1. Cd(0001)/LaPO₄(010) interface: r2SCAN+rVV10 film–substrate separation 2.41 Å
2. B substituting for Ge at the PdGe(001)/Ge(111) interface, 1.2×10¹⁴ cm⁻²: r2SCAN (remark: the Fermi level reaches a band edge; an idealized interface; this method failed its lab check) change in n-type Schottky barrier height (doped − undoped) 0.12 eV
3. P substituting for Ge or Si at the NiSi₀.₅Ge₀.₅(010)/Si₀.₅Ge₀.₅(001) interface, 1.62×10¹⁴ cm⁻²: HSE06 (remark: an idealized interface; the same calculation in r2SCAN failed its lab check) energy for Ge-site substitution in the Si₀.₅Ge₀.₅ interior with respect to the main interfacial site 1.07 eV, E_rel (replacing Si, Si₀.₅Ge₀.₅ atomic layer 3, ref. main interface site) 0.46 eV, energy at the Ge site in the second atomic layer of NiSi₀.₅Ge₀.₅ relative to the main interface site 0.00 eV, energy for Ge-site substitution in the NiSi₀.₅Ge₀.₅ interior with respect to the main interfacial site 0.32 eV
4. PbSnₓTi₁₋ₓO₃ (x = 0.25)/BaₓPb₁₋ₓTiO₃ (x = 0.5) heterojunction, (001) orientation, at the in-plane lattice constant of SrTiO₃: a dielectric-dependent hybrid + spin-orbit coupling (remark: this method failed a lab check: barrier for electrons) conduction band discontinuity ΔE_c (positive if higher in the second layer) -0.077 eV
5. tetragonal WSi₂(001)/cubic ZnAl₂O₄(110): r2SCAN+rVV10 with HSE06 band edges (remark: this method failed a lab check: a barrier's change between two metals on one substrate) n-type barrier height 2.10 eV, p-type barrier height 3.94 eV
6. Si₁₋ₓGeₓ (x = 0.96875)/GaAs₀.₃₇₅P₀.₃₇₅Sb₀.₂₅ heterojunction, (110) orientation, at the in-plane lattice constant of Ge: HSE06 + spin-orbit coupling (remark: this method failed a lab check: barrier for electrons) conduction band discontinuity ΔE_c (positive if higher in the second layer) 0.243 eV
7. C15 ZrW₂(110)/cubic TbNiSb(110): r2SCAN+rVV10 with HSE06 band edges (remark: this method failed a lab check: a barrier's change between two metals on one substrate; 4f levels left out) n-type barrier height 0.17 eV, p-type barrier height 0.28 eV
8. Fm-3m Ir(111) on Fm-3m SrTe(100): r2SCAN+rVV10 (remark: this method failed a lab check: work of separation) work of separation 1.46 J m-2
9. rutile IrO₂(110)/rhombohedral In₆WO₁₂(12-3-1): r2SCAN+rVV10 with HSE06 band edges (remark: this method failed a lab check: a barrier's change between two metals on one substrate) n-type barrier height 0.81 eV, p-type barrier height 2.91 eV
10. rhombohedral BaTiO₃(11-20)/tetragonal BaMoO₄(001) interface: r2SCAN+rVV10 work of separation 0.86 J m-2, shortest interatomic distance across the interface 2.09 Å, interface dipole barrier -0.04 eV
11. rhombohedral Sr₂NBr(0001) covered by orthorhombic Rb₂PtS₂(011): r2SCAN+rVV10 with HSE06 band edges valence band discontinuity ΔE_v (positive if higher in the film) 1.58 eV, conduction band discontinuity ΔE_c (positive if higher in the film) 1.11 eV
12. trigonal BaMg₂Sb₂(0001) covered by orthorhombic Sr₂PdO₃(001): r2SCAN+rVV10 with HSE06 band edges valence band discontinuity ΔE_v (positive if higher in the film) -1.36 eV, conduction band discontinuity ΔE_c (positive if higher in the film) -0.49 eV
13. Fd-3m Ge(100) on F-43m HoNiSb(100): r2SCAN+rVV10 with HSE06 band edges (remark: 4f levels left out) valence band discontinuity ΔE_v (positive if higher in the film) 0.17 eV, conduction band discontinuity ΔE_c (positive if higher in the film) 0.43 eV
14. Au(111) on Hf-ended SrHfO3(010) (orthorhombic perovskite structure): r2SCAN+rVV10 (remark: this method failed a lab check: a work of adhesion's change between two substrates) work of separation 0.98 J m-2, effective work of adhesion min(W_sep, 2γ_metal) 0.98 J m-2, contact angle θ 102 deg
15. In0.625Ga0.375P/In0.125Ga0.875As on In0.625Ga0.375P(001): HSE06 + spin-orbit coupling conduction band discontinuity ΔE_c (positive if higher in the second layer) -0.219 eV, valence band discontinuity ΔE_v (positive if higher in the first layer) -0.468 eV, calculated band gap E_g of the first layer 1.714 eV, calculated band gap E_g of the second layer 1.028 eV
16. a-Be₂Y₂O₅ in contact with GaN: r2SCAN (remark: a learned potential made the glass) mass density of the insulator 4.353 g/cc, ε_∞ of the gate dielectric 3.491